DFT results

crystal  case  method  remark  nuclear quadrupole coupling constant C_Q of ¹⁷O [MHz]
low-density amorphous structure of InGaZnO4 at 5.24 grams per cubic centimetre  O atom (bonded to 1 In, 1 Ga and 2 Zn; 2.89 Å from the defect) at interstitial H (charge -1; as H on metal; nearest metals Zn at 1.7 Å, Zn at 1.8 Å, Zn at 2.9 Å, In at 3.0 Å and Ga at 3.6 Å)  HSE06 on r2SCAN geometries  such values missed their lab check; a learned potential made the glass; usually not the lowest form at this charge; includes a lasting rearrangement of the glass  -2.13